Formula & Space group & Functional & Result \\
\hline
rhombohedral RhScSr$_3$O$_6$ & R-3c & r2SCAN & avg. Bader vol. (Sr) 16.0 Å^3; avg. Bader vol. (Sc) 9.0 Å^3; avg. Bader vol. (Rh) 11.4 Å^3; avg. Bader vol. (O) 13.5 Å^3 \\
trigonal TiGeMoO$_6$ & P-31c & r2SCAN+U & avg. Bader vol. (Ti) 6.7 Å^3; avg. Bader vol. (Ge) 6.0 Å^3; avg. Bader vol. (Mo) 10.7 Å^3; avg. Bader vol. (O) 11.6 Å^3 \\
monoclinic Pu$_2$C$_2$Br & C2/c & r2SCAN & avg. Bader vol. (Pu) 20.8 Å^3; avg. Bader vol. (C) 12.4 Å^3; avg. Bader vol. (Br) 29.5 Å^3 \\
trigonal InZr$_3$CN & P-3m1 & r2SCAN & avg. Bader vol. (Zr) 13.7 Å^3; avg. Bader vol. (In) 28.4 Å^3; avg. Bader vol. (C) 14.5 Å^3; avg. Bader vol. (N) 12.9 Å^3 \\
orthorhombic Dy$_2$OS$_2$ & Pnma & r2SCAN & avg. Bader vol. (Dy) 14.9 Å^3; avg. Bader vol. (O) 12.2 Å^3; avg. Bader vol. (S) 28.6 Å^3 \\
Tl5AgBr2Cl4 & Amm2 & r2SCAN+rVV10 & avg. Bader vol. (Tl) 32.4 Å^3; avg. Bader vol. (Ag) 21.9 Å^3; avg. Bader vol. (Br) 38.5 Å^3; avg. Bader vol. (Cl) 30.1 Å^3 \\
tetragonal Rh$_5$Nb$_4$Ti & P4/mmm & r2SCAN & avg. Bader vol. (Ti) 8.8 Å^3; avg. Bader vol. (Nb) 13.8 Å^3; avg. Bader vol. (Rh) 18.1 Å^3 \\
hexagonal TlAgGd & P-6m2 & r2SCAN & avg. Bader vol. (Gd) 19.8 Å^3; avg. Bader vol. (Ag) 24.1 Å^3; avg. Bader vol. (Tl) 28.5 Å^3 \\
orthorhombic Au$_4$Mg & Imma & r2SCAN & avg. Bader vol. (Mg) 5.7 Å^3; avg. Bader vol. (Au) 20.7 Å^3 \\
cubic Al$_{20}$V$_2$Eu & Fd-3m & r2SCAN & avg. Bader vol. (Eu) 18.4 Å^3; avg. Bader vol. (V) 14.9 Å^3; avg. Bader vol. (Al) 16.4 Å^3 \\
monoclinic Al$_{11}$MnMg$_{17}$ & Cm & r2SCAN & avg. Bader vol. (Mg) 8.2 Å^3; avg. Bader vol. (Mn) 37.8 Å^3; avg. Bader vol. (Al) 35.5 Å^3 \\
MgPt3(SO4)6 & R3 & r2SCAN & avg. Bader vol. (Mg) 4.9 Å^3; avg. Bader vol. (Pt) 14.0 Å^3; avg. Bader vol. (S) 3.6 Å^3; avg. Bader vol. (O) 14.7 Å^3 \\